Q: What does r2SCAN give for Mn2O(CN2) (space group C2, monoclinic)?
A: The FM stabilisation energy against the most favourable competing order is -158 meV per magnetic atom.